Calculated properties

[r²SCAN] rhombohedral TiAu6 in R-3: net spin moment = 0.00 Bohr magnetons per atom
[r²SCAN] hexagonal Ca2CuIn in P63/m: mass per unit volume = 3.79 g/cc, energy above the lowest-energy combination of other phases = 101 meV atom⁻¹, energy of cohesion = 2.89 eV atom⁻¹, density of states at the Fermi energy = 0.43 per eV per atom
[GGA-PBEsol] rhombohedral Ti5B8N in R-3m, compare: mixture: volume calculated with the PBEsol functional = 8.52 Å³ per atom, E_form at the PBEsol level = -1.208 eV atom⁻¹
[r²SCAN] (11-20) rhombohedral Mn2Fe2Co surface in R-3m: specific surface energy = 1.96 J/m2
[r2SCAN+rVV10] triclinic YReNSeF2 in P-1: formation enthalpy = -2.32 eV atom⁻¹
[r²SCAN] monoclinic MgInZrN3 in P21: net spin moment = 0.00 Bohr magnetons per atom
[r2SCAN+rVV10] rhombohedral BaSiF6 (barium hexafluorosilicate) in R-3m: mass per unit volume = 4.53 g/cc, energy above the lowest-energy combination of other phases = -183 meV atom⁻¹, energy of cohesion = 5.44 eV atom⁻¹; vs experiment: density 4.29 g/cm³ (rhombohedral)
[HSE] LiZn2InTe4 in I-4: volume = 30.8 Å³ per atom